crystal  symmetry  case  functional  remark  work function [eV]
MnB4  -  (010) film, about 11 Å thick, with C for the outermost B  HSE06  doubtful  5.73
Ni2AgIn2  -  (0001) film, about 10 Å thick (on the ordered crystal's own axes), with Bi for the outermost In  optPBE-vdW  -  4.15
Pt2Te(0001) surface  #194  8.7 Å thick film  HSE06  -  5.08
LaPtAuGa2  P4/nmm  (110) surface, 6.6 Å film  WC  -  3.62
Ir5Ru(100) surface  #65  5.7 Å thick film  rMS-RPBEl  -  5.19
Co5Fe3(11-20) surface  #156  6.1 Å thick film  PBEsol  -  4.32
In3AgRh2La3(10-10) surface  #189  6.5 Å thick film  PBEsol  -  2.82
Ru3Ti5  -  (110)-oriented film, thickness ≈ 9 Å  PBEsol  -  4.38
Ag3Cu2  P4/nmm  (101) surface, 5.6 Å film  r2SCAN  -  4.41
AgZr4Hf(110) surface  #123  6.6 Å thick film  r2SCAN+rVV10  -  3.89
Ir2O2F3(001) surface  #15  8.1 Å thick film  HSE06  -  6.14
Co3WTi4(110) surface  #123  4.3 Å thick film  PBEsol  -  4.09
Rh3Ta(0001) surface  #194  6.6 Å thick film  HSE06  -  4.93
GaY3Si3(100) surface  #44  9.7 Å thick film  WC  -  3.76
Ti3Se4(010) surface  #12  3.5 Å thick film  PBEsol  -  4.56
NbZr2(100) surface  #129  8.3 Å thick film  optB88-vdW  -  3.52
In3AuZr4(110) surface  #123  11.0 Å thick film  HSE06  -  3.89
Cu3Pt2Co2(001) surface  #12  11.9 Å thick film  HSE06  -  4.09
TiV4Pt5  P4/mmm  (110) surface, 5.7 Å film  PBEsol  -  4.70
Al3Ag(100) surface  #129  8.6 Å thick film  HSE06  -  3.96
Ta2HfC2(010) surface  #71  8.6 Å thick film  WC  -  3.42
Ni2ScSb(10-10) surface  #194  3.6 Å thick film  PBEsol  -  3.53
CoCaLiH6  -  (110)-oriented film, ~9 Å thick, outermost H replaced by Br  vdW-DF2  doubtful  3.65
Co4LaCaAs4(101) surface  #123  11.1 Å thick film  PBEsol  -  4.52